Computed values

TcIn (space group I4/mmm, tetragonal) / r2SCAN / λ_ep⟨(ħω)²⟩ in r²SCAN, including any correction for spin–orbit coupling 140 meV² / logarithmic average phonon frequency ω_log in r2SCAN, including any spin-orbit correction 16.9 meV / depairing critical current density in the clean limit 0.00 MA/cm²
(1 1 0)-oriented Tl3AlCl6 surface (space group Cmc21, orthorhombic) / r2SCAN+rVV10 / ionization potential (IP) 6.23 eV
Ir3Si (space group I4/mcm) / r2SCAN / G 121 GPa / Young's modulus E 324 GPa
Al2Ge2O7 (space group C2/c) / harmonic phonons in HSE06 (as a correction to r2SCAN's) / HSE06 rms displacement of O along one axis at 298 K 0.086 Å / centroid of the O partial phonon DOS (HSE06) 515 cm-1
Ca2In2S5 (space group Pnma) / r2SCAN / total magnetic moment per atom 0.00 μB per atom
Nb6GeC3 (space group P21/m, monoclinic) / r2SCAN / volumetric mass density 7.76 g/cm^3 / E_compound − E_competing phases 130 meV per atom / E_coh per atom 7.04 eV atom⁻¹ / total DOS at the Fermi energy 0.44 per eV per atom
Ni3Cu5 (space group R-3m, rhombohedral) / r2SCAN / K_0 182 GPa
K2Zn5As4 (space group Cmcm, orthorhombic) / r2SCAN+rVV10 / G 30 GPa / Young's modulus E 75 GPa
BaSrCuSi (space group R3m) / phonons alone in r2SCAN, at 300 K / electron λ_mfp (300 K, r2SCAN, any SOC correction applied) 6.5 nm / phonon-limited electrical resistivity at 300 K (r2SCAN, including any spin-orbit correction) 43.69 uOhm cm
ZnAlSbTe (space group R3m, rhombohedral) / an independent-particle absorption spectrum (r2SCAN+rVV10, shifted to HSE06's gap) / calculated absorption onset relative to the band gap 0.30 eV / Δn(589 nm) 0.064 / index of refraction n for 589 nm light 3.31
perovskite LaScO3 / r2SCAN+rVV10 / volumetric mass density 5.83 g/cm^3 / E_compound − E_competing phases -72 meV per atom / E_coh per atom 7.28 eV atom⁻¹ [experimental value: density = 5.786 g/cm³ (perovskite, from unit-cell volume)]
Sc2AsTe (space group R-3m, rhombohedral) / r2SCAN+rVV10 / formation energy -1.53 eV atom⁻¹
Zr3SbN (space group Cmcm) / the Boltzmann equation for a metal (on r2SCAN's electron-phonon coupling, with PBEsol's spin-orbit correction) / electron λ_mfp (300 K, r2SCAN, any SOC correction applied) 4.5 nm / electron-phonon resistivity ρ_e-ph at T = 300 K 61.64 uOhm cm / ρ(300 K) for 8 nm × 8 nm wire (r2SCAN, SOC-corrected where applicable) 66.6 uOhm cm / electron Drude lifetime τ_D at T = 300 K from r2SCAN, with spin–orbit correction if any 10.6 fs / resistivity anisotropy ρ_max/ρ_min (r2SCAN, with any spin-orbit correction) 2.30 / lowest principal value of ρ_e-ph at 300 K from r2SCAN with any correction for spin-orbit interaction 47.63 uOhm cm
Y4GeTe3 (space group Pm-3m, cubic) / r2SCAN / K_0 68 GPa
russellite Bi2WO6 / r2SCAN, for one domain at 0 K / abs(d_33) 30.4 pC/N
MnSn2O6 (space group Pbcn, orthorhombic) / r2SCAN+U / K_0 208 GPa